ZnAg4Sr (#187), Cu_Ag (8-fold site), 1 of 24 replaced
functional: HSE06
density of states within about 0.4 eV of the Fermi energy: 0.353 states/eV per atom